PaBa3Li2O6 (space group P-3m1) by r2SCAN meta-GGA → colour CIELAB (L*) 37, colour CIELAB (a*) -1, colour CIELAB (b*) -6, colour CIELAB (C*) 6
LaYAgIn (space group F-43m) by r2SCAN meta-GGA → colour CIELAB (L*) 76, colour CIELAB (a*) 2, colour CIELAB (b*) -4, colour CIELAB (C*) 4
In2Zr5Si2 (space group Cmce) by r2SCAN meta-GGA → colour CIELAB (L*) 76, colour CIELAB (a*) 1, colour CIELAB (b*) 1, colour CIELAB (C*) 2
AlV6As (space group Pm-3) by r2SCAN meta-GGA → colour CIELAB (L*) 81, colour CIELAB (a*) 1, colour CIELAB (b*) -1, colour CIELAB (C*) 2
CuRhZr (space group Imm2) by r2SCAN meta-GGA → colour CIELAB (L*) 72, colour CIELAB (a*) 2, colour CIELAB (b*) -5, colour CIELAB (C*) 5
Mg4RuPtSi2 (space group P-6m2) by r2SCAN meta-GGA → colour CIELAB (L*) 75, colour CIELAB (a*) -1, colour CIELAB (b*) 2, colour CIELAB (C*) 2
Zn8Y3 (space group Immm) by r2SCAN meta-GGA → colour CIELAB (L*) 77, colour CIELAB (a*) 8, colour CIELAB (b*) 17, colour CIELAB (C*) 18
Pd3RhB2 (space group C2/m) by r2SCAN meta-GGA → colour CIELAB (L*) 76, colour CIELAB (a*) 1, colour CIELAB (b*) 4, colour CIELAB (C*) 4
Al13Ru4 (space group C2/m) by r2SCAN meta-GGA → colour CIELAB (L*) 70, colour CIELAB (a*) -1, colour CIELAB (b*) -1, colour CIELAB (C*) 1
Al19AuLa5 (space group I4mm) by r2SCAN meta-GGA → colour CIELAB (L*) 81, colour CIELAB (a*) 3, colour CIELAB (b*) -2, colour CIELAB (C*) 3
Ga3Pd12W (space group P4/mmm) by r2SCAN meta-GGA → colour CIELAB (L*) 83, colour CIELAB (a*) 3, colour CIELAB (b*) 0.00, colour CIELAB (C*) 3
La2Pt3Si5 (space group Ibam) by r2SCAN meta-GGA → colour CIELAB (L*) 74, colour CIELAB (a*) 0.00, colour CIELAB (b*) 0.00, colour CIELAB (C*) 0.00
Ru4YAs12 (space group Im-3) by r2SCAN meta-GGA → colour CIELAB (L*) 74, colour CIELAB (a*) 1, colour CIELAB (b*) -2, colour CIELAB (C*) 2
ZrSiSb (space group P4/nmm) by r2SCAN meta-GGA → colour CIELAB (L*) 75, colour CIELAB (a*) -3, colour CIELAB (b*) -3, colour CIELAB (C*) 4
CuSrSi3 (space group I4mm) by r2SCAN meta-GGA → colour CIELAB (L*) 80, colour CIELAB (a*) -3, colour CIELAB (b*) -2, colour CIELAB (C*) 3
LiMgPb2 (space group P4/mmm) by r2SCAN meta-GGA → colour CIELAB (L*) 96, colour CIELAB (a*) -5, colour CIELAB (b*) 16, colour CIELAB (C*) 17